Computed values

We ran r2SCAN+rVV10 on BaAl2In2O7 (P6_3/m) (P = 4.5 GPa) and found that its theoretical band gap is 3.87 eV.
When Sr4CoAg3 (R-3m) is calculated with HSE (remark: not the ground state), the net magnetic moment is 0.24 μB/atom.